r2SCAN+rVV10 with HSE06 band edges predicts that Br on S's site in 2H-MoS2 (P63/mmc) has a zero phonon line (hole capture at charge 0) of 0.99 eV, a relaxation energy (hole capture at charge 0) of 0.12 eV, a mean phonon energy (hole capture at charge 0) of 27 meV, a lower bound on the Huang Rhys factor (hole capture at charge 0) of 4.5, a classical barrier to nonradiative capture (hole capture at charge 0) of 1.57 eV and an emission peak if radiative (hole capture at charge 0) of 0.87 eV.

r2SCAN with HSE06 band edges gives the point defect Cl$_\text{O}$ in GeAs$_{2}$O$_{4}$ (No. 14) (Wyckoff 4e, x = 0.46, y = 0.11, z = 0.75) (remark: further charges may be stable) a transition level above valence band (+1/-1) of 2.08 eV and a transition level below conduction band (+1/-1) of 1.90 eV.